Calculated properties

When the gas-phase dipolar dissociation e⁻ + [InF3]2 → InF3⁺ + InF3⁻ + e⁻ is calculated with B2GP-PLYP-D3(BJ)//ωB97X-D3(BJ) (remark: not checked against measurements), the thermochemical threshold at 0 K is 12.81 eV.
We ran r²SCAN+rVV10 on the ligand transfer F* + SiCl2(CH3)2 → Cl* + SiFCl(CH3)2, which hands Cl to a top In atom (originally bonded to 6 F) on InF3(01-12) (1.17 nm² cell) (remark: not checked against measurements) and found that its E_ads of the reactant prior to reaction (more negative = stronger binding) is -0.52 eV, its energy of reaction between the separated reactants and the separated products is -0.79 eV, its reaction energy before product desorption, relative to the separated reactants is -1.22 eV and its E_des of the gaseous product is 0.44 eV.
We ran HSE06 on the O–O complex (O(i)–O(i)) in monoclinic HfO2 [P21/c, monoclinic] (charge +1, spin 1/2, about C1 symmetry, nucleus: Hf with 8 O at 2.04 to 2.82 Å, 2.82 Å from the atom with the most spin) (remark: the isotropic part lacks core polarization) and found that its hafnium-177 hyperfine interaction tensor eigenvalue closest to zero is 2.86 MHz, its ¹⁷⁷Hf principal hyperfine coupling constant (middle by magnitude) is 3.71 MHz and its ¹⁷⁷Hf A-tensor eigenvalue of largest magnitude is 9.59 MHz.
When the gas-phase reaction Al(N(CH3)2)Cl2 → AlCl2 + N(CH3)2 is calculated with r²SCAN-D4//PBE0-D3(BJ) (remark: not checked against measurements), the 298 K enthalpy of reaction is 359.4 kJ mol⁻¹.
We ran r²SCAN+rVV10 on an I atom (bonded to Hf, and to 2 Ir of the surface; one of 2 alike) of intact adsorbed HfI4 on Ir(111), with a quarter layer of O in fcc hollows (2×2) (coverage 0.98 per nm²) (remark: partly dissociated, with a bond stretched by over 18%; at best metastable, as a reacted form is lower; a bond of the surface opens) and found that its interatomic distance between bonded I and Hf atoms is 2.97 Å, its shortest I–Ir bond length to the surface is 2.80 Å, its longest adsorbate–surface I–Ir bond is 2.83 Å and its height z (z = 0 at the top heavy atom of the adsorbate-free surface) is 1.4 Å.
When an inhibitor layer of tris(dimethylamino)(methyl)silane (bound by SiMe(NMe2)3 → SiC7H20N3* + ½ H2) on bare Cu(111) surface (cell footprint 1.48 nm²) is calculated with RPBE//r²SCAN+rVV10 (remark: r2SCAN+rVV10 missed its lab check on layers' densities and losses; the full layer is unfavourable at 200 °C and 100 Pa; this layer may not form), the saturation coverage, until sites run out or further molecules gain over 0.5 eV less than the first is 2.0 molecules per nm².
We ran rev-vdW-DF2 on one W atom filling a single Si vacancy 0.3 Å beneath the Ni/Si-terminated (111) facet of NiSi (cell edges b₀ < a₀ < c₀, W sits off the site in the optimized structure) (remark: this method missed its lab check on pure metals) and found that its reaction energy ΔE for host + W(s) → W-substituted host + Si(s) is 2.67 eV and its ΔE_seg (this site minus the equivalent site at 4.9 Å depth) is -0.32 eV.
We ran r²SCAN+SOC on C40 TaSi2 [P6222] (remark: not checked against measurements) and found that its spin-summed Fermi surface area is 15.2 Å⁻², its ⟨v_F⟩ is 5.30 ×10⁵ m/s and its N(E_F) is 0.312 states/(eV atom).